Calculated properties

PBEsol predicts that Ni3P [P6322] has a DOS within ~0.2 eV of EF of 0.422 states/eV per atom.
PBEsol gives ScV₂Al₄ [I4/mmm] (pressure: 8 GPa) a DOS within ~0.2 eV of EF of 0.512 states/eV per atom.
r²SCAN+SOC gives BaRh₃Zn₂ [P6/mmm] (-3.6% biaxial strain parallel to (0001)) (remark: doubtful: the average over energy may be far from the value at the Fermi level itself, and can even change the other way) a DOS within ~0.2 eV of EF of 0.948 states/eV per atom.
r2SCAN gives BaPbAu₂As₂ [P3̄m1] (in the unit cell of BaCaAu₂As₂) a DOS within ~0.2 eV of EF of 0.111 states/eV per atom.
LDA predicts that CsLaAs [Imm2] has a DOS within ~0.2 eV of EF of 0.792 states/eV per atom.
mBEEF predicts that IrPd₂ [I4/mmm] has a DOS within ~0.2 eV of EF of 1.559 states/eV per atom and a Fermi velocity averaged over the Fermi surface of 3.519 10⁵ m/s.
HSE06 predicts that LaCuO3 [R-3c] (-1% biaxial strain in the (0001) plane) has a DOS within ~0.2 eV of EF of 0.153 states/eV per atom.
HISS gives LaCoSb [I4₁md] (in the unit cell of LaCoAs) a DOS within ~0.2 eV of EF of 0.386 states/eV per atom.
HSE06 gives TiTaNbCo [F-43m] (remark: doubtful: a missing or small moment may come from starting with too little spin, or none) a DOS within ~0.2 eV of EF of 0.808 states/eV per atom, a Fermi velocity averaged over the Fermi surface of 3.643 10⁵ m/s, a G_Hill of 67.89 GPa, an E_Hill of 181.2 GPa, a c11 of 331.2 GPa and a c12 of 108.7 GPa.
vdW-DF-C09 predicts that TaPt2S3Se3 [Cm] has a DOS within ~0.2 eV of EF of 0.508 states/eV per atom.
r2SCAN predicts that MoNi₄Cu [I422] has a DOS within ~0.2 eV of EF of 0.942 states/eV per atom.
optB88-vdW gives Nb₄W [I4/m] a DOS within ~0.2 eV of EF of 1.171 states/eV per atom.
rMGGAC predicts that Hf₂IrSi₂ [C2/m] (pressure: 8 GPa) has a DOS within ~0.2 eV of EF of 0.399 states/eV per atom.
optB86b-vdW predicts that NbTiMoS6 [P3m1] (-1% biaxial strain in the (0001) plane) (remark: doubtful: the average over energy may be far from the value at the Fermi level itself, and can even change the other way) has a DOS within ~0.2 eV of EF of 0.444 states/eV per atom.
WC gives LaPtAsO [P4/nmm] a DOS within ~0.2 eV of EF of 0.392 states/eV per atom.
PBEsol predicts that Lu₃PdNi₂ [P4/mmm] (in the unit cell of Sc₃PdNi₂) has a DOS within ~0.2 eV of EF of 0.527 states/eV per atom.
r2SCAN gives Ni2AgSn6 [C2/m] a DOS within ~0.2 eV of EF of 0.430 states/eV per atom.
AM05 predicts that Ni₂AgAl₅ [Imm2] has a DOS within ~0.2 eV of EF of 0.425 states/eV per atom.
BLYP gives Ta₃Os [Pm3̄n] a DOS within ~0.2 eV of EF of 0.611 states/eV per atom.
PBEsol predicts that Mg₃Lu₄Ga [P4/mmm] (in the unit cell of Mg₃Y₄Ga) has a DOS within ~0.2 eV of EF of 0.866 states/eV per atom.
PBEsol gives Ba₃BiO [Pm3̄m] (+1% biaxial strain parallel to (111)) a DOS within ~0.2 eV of EF of 0.522 states/eV per atom, a ΔE vs. the undeformed cell of 1.331 meV atom⁻¹ and a ⟨σ∥⟩ (tension positive) of 0.751 GPa.
PBEsol gives MnAl [Pm3̄m] (-0.75% uniaxial strain parallel to [111]) a DOS within ~0.2 eV of EF of 1.050 states/eV per atom, a Fermi velocity averaged over the Fermi surface of 2.652 10⁵ m/s, a near-EF spin polarization of -83.42 %, a highest spin magnetic moment among all atomic sites of 1.845 Bohr magnetons, a ΔE vs. the undeformed cell of 0.646 meV atom⁻¹ and a uniaxial tensile stress (negative in compression) of -2.103 GPa. When unstrained MnAl (τ, P4/mmm) is measured, the ordered moment is 1.94 μB (for Mn).
r2SCAN predicts that SrCaPd₂Ga₄Si₂ [C2] has a DOS within ~0.2 eV of EF of 0.268 states/eV per atom.
vdW-DF-C09 predicts that Ni₂Ge [P6₃/mmc] has a DOS within ~0.2 eV of EF of 0.625 states/eV per atom.
rMS-RPBEl predicts that SrMg₂Au₂Pb₂ [R3̄m] (in the unit cell of SrMg₂Au₂Sn₂) has a DOS within ~0.2 eV of EF of 0.297 states/eV per atom.
r2SCAN predicts that CoPd2PtTe6 [R-3] (at 0.5 GPa) (remark: doubtful) has a DOS within ~0.2 eV of EF of 0.463 states/eV per atom.
r²SCAN-L predicts that Nb₆FeSb₂ [P6̄2m] (in the unit cell of Zr₆FeSb₂) has a DOS within ~0.2 eV of EF of 0.932 states/eV per atom.
AM05 predicts that Nb₃W₅ [Im3̄m] has a DOS within ~0.2 eV of EF of 0.471 states/eV per atom.
TM gives ZrHf₂Zn₃ [P4/mmm] (in the unit cell of ZrTi₂Zn₃) a DOS within ~0.2 eV of EF of 0.203 states/eV per atom.
r2SCAN gives Pt₃Ir₂Co₅ [P3m1] (+1.5% biaxial strain parallel to (0001)) a DOS within ~0.2 eV of EF of 0.949 states/eV per atom, a near-EF spin polarization of -36.16 %, a highest spin magnetic moment among all atomic sites of 2.070 Bohr magnetons and a ⟨σ∥⟩ (tension positive) of 6.169 GPa.
HSE03 gives Pt2CuAl [P2/m] a DOS within ~0.2 eV of EF of 0.359 states/eV per atom and a Fermi velocity averaged over the Fermi surface of 6.770 10⁵ m/s.
PBEsol gives Pt₂In [P6₃/mmc] a DOS within ~0.2 eV of EF of 0.310 states/eV per atom.